Computed values

Task: estimate the r2SCAN molecular dynamics result for the recoil ejection of Cu from the surface of bare Cu(111) (kick along the outward normal to the Cu atom, which has 9 Cu-Cu bonds to the surface and is outermost, 0.66 nm² cell at 0 K, one trajectory after a recoil of 5.187 eV) (remark: may be off, as the trajectory didn't conserve energy well).
Answer: Cu restoring force (t = 14.41 fs) 0.75 eV/Å, Cu restoring force (t = 26.34 fs) 1.38 eV/Å, Cu restoring force (t = 41.77 fs) 1.60 eV/Å, Cu restoring force (t = 59.2 fs) 1.71 eV/Å, Cu restoring force (t = 76.1 fs) 1.56 eV/Å and Cu restoring force (t = 100.71 fs) 1.08 eV/Å